[PBEsol on HSE06 geometries] B1 MgO, magnesium-site niobium, charge +2, spin 1/2, about D4h symmetry: combined contribution of all magnesium atoms to the net spin magnetisation = 0.03 electrons, combined contribution of all niobium atoms to the net spin magnetisation = 0.72 electrons, combined contribution of all oxygen atoms to the net spin magnetisation = 0.26 electrons